Simulation summary

## an O dangling bond (backed by one Si) near the interface of amorphous SiO2 on monolayer MoS2, 3.4 Å into the amorphous SiO2 from interface 2
TASK results
remark: one site in one model; the same calculation in HSE06 missed its lab check
transition level above valence band of monolayer MoS2 (0/-1): 0.23 eV